DD-r2SCANH predicts that ordered Mg<sub>0.5</sub>Cd<sub>0.5</sub>S (P3m1, no. 156) (on the lattice of MgZnS2) has a calculated smallest direct gap of 4.210 eV.
HSE06 predicts that SrY2S4 (P2/m) has a calculated smallest direct gap of 2.554 eV, a shear modulus (Hill average) of 32.44 GPa, a Young's modulus (Hill average) of 80.01 GPa, a Poisson's ratio (Hill average) of 0.233, a longitudinal speed of sound in a polycrystal of 5.197 km/s and a transverse speed of sound in a polycrystal of 3.065 km/s. Experiment gives SrY2S4 (orthorhombic, Pnma) a band gap of 3.1 eV.